## (110) Ti2HfC2N surface (I4mm), t_film = 4.4 Å
PBEsol results
surface energy: 1.80 J/m²

## (11-20) ZnCdMg2O4 surface (P3m1), t_film = 8.3 Å
r²SCAN+D3(BJ) results
remark: doubtful: it includes the strain energy of another functional's geometry
surface energy: 1.32 J/m²

## YAgSi (Pnma), (100) surface, 14.1 Å film
PET-MAD-S 1.6 (machine-learned potential) results
surface energy: 1.56 J/m²

## K2BC3N3 (Fdd2), (010) surface, 13.3 Å film
LDA results
remark: doubtful: it includes the strain energy of another functional's geometry
surface energy: 0.26 J/m²